Calculations on a surface Co atom (bonded to 9 Co, and to C and N of the adsorbate; 0.1 Å below the adsorbate-free surface's top heavy atom) beside intact adsorbed benzotriazole on uncovered (0001) face of cobalt (θ = 1.19 nm⁻²) with r2SCAN on r2SCAN+rVV10 geometries yield a ground-state partial charge on Co from Bader analysis of 0.13 e, a Bader charge of Co with the core hole (hole charge included) of 0.00 e, a Co local magnetic moment (spin part, ground state) of 1.77 μB and a local spin moment of Co in the presence of the core hole of 0.43 μB.